{"formula": "GdZnIn", "sg": "P6_3/mmc, hexagonal", "case": "(10-10) surface, top layer ZnIn, then 2 Gd", "xc": "DFT-r2SCAN", "electron work function [eV]": 4.5}
{"formula": "LaBiCu2O2Se2", "sg": "P4mm", "case": "O vacancy", "xc": "r²SCAN with HSE06 band edges", "remark": "further charges may be stable", "charge-state transition level (0/2+) referenced to the VBM [eV]": 0.63, "charge-state transition level (0/2+) under the CBM [eV]": 0.38}
{"formula": "diamond (C)", "case": "S–S defect pair (SC–SC)", "xc": "DFT-HSE06", "charge-state transition level (+/2+) referenced to the VBM [eV]": 2.88, "charge-state transition level (+/2+) under the CBM [eV]": 2.42, "charge-state transition level (0/+) referenced to the VBM [eV]": 3.22, "donor ionization energy (0/+) [eV]": 2.08, "acceptor ionization energy (−/0) [eV]": 3.97, "charge-state transition level (−/0) under the CBM [eV]": 1.33}
{"formula": "Ag2RhCl6", "sg": "R-3, rhombohedral", "xc": "r²SCAN+rVV10", "average volume per atom [Å^3/atom]": 22}
{"formula": "Ag2AlBSe4", "sg": "I-4, tetragonal", "case": "(101) surface, top layer Se, then B, from the bulk band edges", "xc": "DFT-HSE06", "VBM depth below vacuum [eV]": 6.3}
{"formula": "Mn3Co20B6", "sg": "Fm-3m, cubic", "case": "(100) surface, top layer a half layer of Mn, then B", "xc": "DFT-r2SCAN", "mean of the two principal surface stresses (tension positive) [N/m]": 1.4}
{"formula": "CsAgHfTe3", "sg": "P2_1/m, monoclinic", "xc": "r²SCAN+rVV10", "average volume per atom [Å^3/atom]": 34}
{"formula": "CrTi2Se6", "sg": "C2/m", "case": "(20-1) surface, ending in 3 Se over CrTi2", "xc": "r²SCAN+rVV10", "μ_loc (topmost Cr atoms) [μB]": 2.68}
{"formula": "LiErO2", "sg": "I41/amd", "case": "(103) surface, ending in Li over O and O, from the bulk band edges", "xc": "DFT-HSE06", "remark": "4f levels left out", "VBM depth below vacuum [eV]": 6.3}
{"formula": "Zn4Se3S", "sg": "P-43m, cubic", "case": "F-for-S substitution (FS), optimal growth conditions for forming the defect", "xc": "r²SCAN with HSE06 band edges", "formation energy with the Fermi level at midgap [eV]": 0.94}
{"formula": "YMgAu2", "sg": "Fm-3m, cubic", "case": "(100) surface, top layer a half layer of Au, then YMg", "xc": "DFT-r2SCAN", "surface relaxation Δz of the outer Au atoms (relative to the slab center, outward positive) [Å]": -0.24}
{"formula": "SrCa3Te4", "sg": "Cmmm, orthorhombic", "case": "N-for-Te substitution (NTe), site multiplicity 4, Wyckoff letter i, coordinates 0, 0.25, 0", "xc": "r²SCAN+rVV10 with HSE06 band edges", "zero-phonon line energy E_ZPL for capture of an electron by the defect with charge 0 [eV]": 1.85, "E_rel (e⁻ capture at q = 0) [eV]": 0.56, "avg. phonon energy (e⁻ capture at q = 0) [meV]": 23, "lower bound on the electron–phonon coupling strength (Huang–Rhys S) for electron capture at defect charge 0": 24.4, "classical energy barrier to non-radiative electron capture by the defect in charge state 0 [eV]": 0.75, "peak emission energy E_em for electron capture at charge 0 (if radiative) [eV]": 1.30}